Computed values

HSE06 ΔSCF on r2SCAN+rVV10 geometries run on clean Ge(100)-p(2×2) with buckled dimers, surface Ge atom (bonded to H and 3 Ge; 0.4 Å below the adsorbate-free surface's top heavy atom) beside reacted HI (split into I (on Ge) and H (on Ge)), 0.78 nm⁻² coverage (remark: its lab check passed, but had no case like this; a 3p hole stands in for the 3d one; other products may be lower) finished: core-level Ge 3d5/2 binding energy (from the vacuum level of the adsorbate-free surface, calibrated to one measured line) = 34.04 eV, core-level Ge 3d5/2 binding-energy shift (relative to the substrate's own line) = 0.22 eV